According to rev-vdW-DF2//r2SCAN+rVV10, the etch step (*Ge)GeH2(OH) + HF(g) → *GeH + GeH2F(OH)(g) (HF breaking the last Ge-Ge back bond) on Ge(111) with a monolayer of H (one on each outermost Ge atom) (in-plane cell area of 1.25 nm²) (remark: not checked against measurements) has an energy of adsorption before reaction (negative = favourable) of -0.52 eV, a ΣE(isolated products) − ΣE(isolated reactants) of -0.04 eV, an E(adsorbed products) − E(separated reactants) of -0.23 eV and a desorption energy of the gas-phase product of 0.20 eV.
According to RPBE//r2SCAN+rVV10, the reaction O-GeF3* + H2O → O-GeF2(OH)* + HF (co-reactant's ligand exchange; following O-H* + GeF4 → O-GeF3* + HF; the grafted Ge is bonded to one O of the surface) on SiO₂(101) (α-cristobalite, 4.9 single silanols/nm²) (simulation cell of area 1.63 nm²) (remark: not checked against measurements) has a pre-reaction adsorption energy (negative = energetically favorable) of -0.18 eV, a final-state energy with the by-product desorbed, referenced to the isolated reactants of 0.15 eV, a ΔE_rxn from separated reactants to products still adsorbed on the surface of -0.17 eV and a desorption energy of the gas-phase product of 0.32 eV.